First-principles data

[MACE-MPA-0 (machine-learned potential)] C8Si7W (space group Pm, monoclinic), B_C (site 2 of 8), 1/16 substitution: energy of substitution = 1.64 eV
[PBEsol] Al4NiPtRu2 (space group P4/mmm, tetragonal), Co_Ni, 1/4 substitution: energy of substitution = 0.39 eV
[WC] BaLi2SSe3Si (space group Cm, monoclinic), Sb_Se (site 1 of 2), 1/12 substitution (remark: doubtful: it includes the strain energy of another functional's geometry): energy of substitution = 2.99 eV
[PBEsol] tungsten, Gd_W, 1/32 substitution (remark: doubtful): energy of substitution = 1.93 eV
[SOGGA] Al2C2TaTi3 (space group P3m1, trigonal), Nb_Ti (site 2 of 3), 1/12 substitution (remark: doubtful: it includes the strain energy of another functional's geometry): energy of substitution = 0.12 eV
[r2SCAN] AlPtZn2 (space group P6_3/mmc, hexagonal), Si_Al, 1/8 substitution: energy of substitution = 0.55 eV
[SevenNet-0 (machine-learned potential)] Bi2TeO5 (space group Aem2), Zr substituting for Bi (3-fold site), 1 in 8 (remark: doubtful: it includes the strain energy of another functional's geometry): energy of substitution = -5.08 eV
[MACE-MPA-0 (machine-learned potential)] BeMgP4Si2 (space group I-4, tetragonal), Cd_Mg, 1/4 substitution: energy of substitution = 0.84 eV
[MACE-MPA-0 (machine-learned potential)] Heusler Co2GaMn, Cr_Co, 1/16 substitution: energy of substitution = 0.58 eV
[PBEsol] r-Al2Ti, Ge_Al (next to 6 Al and 6 Ti), 1/16 substitution: energy of substitution = -0.01 eV
[r2SCAN+SOC] PdBiS (space group P213), Br substituting for S, 1 in 8 (remark: doubtful: it includes the strain energy of another functional's geometry): energy of substitution = 0.13 eV
[PBEsol] Sn3Si5Ge8 (space group R3m), Sb substituting for Ge (site 5 of 8), 1 in 24 (remark: doubtful: it relaxed to a cell whose proportions differ from the given one's by over 8%): energy of substitution = 0.70 eV
[LDA] Ag4LaZn (space group F-43m, cubic), Zr_La, 1/4 substitution (remark: doubtful: it includes the strain energy of another functional's geometry): energy of substitution = 1.50 eV
[r2SCAN+SOC] Ga2Ir2La (space group I4/mmm, tetragonal), Sn_Ga, 1/10 substitution (remark: doubtful: it includes the strain energy of another functional's geometry): energy of substitution = 0.63 eV
[optB86b-vdW] Hf3S3Se2Te (space group P3m1, trigonal), Bi_Te, 1/4 substitution (remark: doubtful: it includes the strain energy of another functional's geometry): energy of substitution = 1.28 eV
[PBEsol] AuCu2GeTe4 (space group I-42m, tetragonal), Br_Te, 1/16 substitution: energy of substitution = -0.14 eV
[OFR2] ordered Hf0.5Ti0.5N (space group R-3m, rhombohedral), O_N, 1/14 substitution: energy of substitution = -1.16 eV
[SevenNet-l3i5 (machine-learned potential)] cadmium silicon phosphide (space group I-42d, tetragonal), Te_Si, 1/10 substitution: energy of substitution = 1.73 eV
[GAM] AgAu7In2Sb2 (space group C2/m, monoclinic), Bi_Sb, 1/4 substitution (remark: doubtful: it includes the strain energy of another functional's geometry): energy of substitution = -0.01 eV
[PET-MAD-S 1.6 (machine-learned potential)] Al7Ba3Mg2 (space group R-3m, rhombohedral), Hg_Al (6-fold site), 1/28 substitution: energy of substitution = -0.15 eV
[HSE06] Al2AuZr2 (space group P4/mbm, tetragonal), Pt_Au, 1/8 substitution (remark: doubtful: it includes the strain energy of another functional's geometry): energy of substitution = -1.40 eV
[r2SCAN] Sr2Ca2SbBiO (space group I4mm), P substituting for Bi, 1 in 5: energy of substitution = -0.32 eV
[PET-OMAD-S (machine-learned potential)] InLaZn (space group P31m, trigonal), Cd_Zn (next to 3 In and 6 La), 1/9 substitution: energy of substitution = 0.16 eV
[r2SCAN+SOC] Ca2Ga4SiZn3 (space group C222, orthorhombic), In_Ga (site 2 of 3), 1/12 substitution (remark: doubtful: it includes the strain energy of another functional's geometry): energy of substitution = 0.23 eV